Calculated properties

Q: What does BEEF-vdW give for a Cu-on-Ir substitution (Cu_Ir) in IrB (No. 63) (site fraction 1/16)?
A: The near-Fermi-level density of states (DOS, window half-width ≈ 0.4 eV) is 0.207 states/eV per atom.

Q: What does DFT-PBEsol give for the (010) face of Fe₂Ti₄As₃ (No. 38) (16.6 Å thick layer)?
A: The surface energy γ is 2.3 J m⁻².

Q: What does DFT-r2SCAN give for the (101) face of InPt₂Sc₃ (No. 123) (12.6 Å thick layer)?
A: The theoretical Eg is 0.0 eV.

Q: What does DFT-HSE06 give for a Ru-on-Os substitution (Ru_Os) in OsK₂Br₆ (No. 87) (site fraction 1/4)?
A: The total spin magnetic moment of the cell is 8 μ_B and the maximum local spin moment is 1.677 μ_B.

Task: estimate the DFT-HSE06 result for a neutral Zr vacancy (V_Zr) in Ta₃ZrC₄ (No. 139) (calculated in a cell of 32 atoms).
Answer: near-Fermi-level density of states (DOS, window half-width ≈ 0.4 eV) 0.193 states/eV per atom

Q: What does MS-PBEl give for the (010) face of AuPtCa₂ (No. 38) (3.9 Å thick layer)?
A: The theoretical Eg is 0.0 eV.

Q: What does PBEsol+DMFT give for Ga₅Ti₃ (No. 47)?
A: The largest screened d-shell local moment in the paramagnetic phase is 0.262 μ_B and the maximum instantaneous local moment of a d shell is 1.645 μ_B.

Task: estimate the LAK result for Heusler-type Mn₃Si.
Answer: near-Fermi-level density of states (DOS, window half-width ≈ 0.4 eV) 0.639 states/eV per atom, DOS spin polarization near EF 36.23 % and maximum local spin moment 3.072 μ_B
Experimentally, it has an ordered moment of 1.72 μB (D0_3, for Mn, 4.2 K, C site).